DFT results

crystal; symmetry; method; electron-phonon resistivity at 300 K [uOhm cm]
IrV6Si; Pm-3, No. 200; r²SCAN; 91.3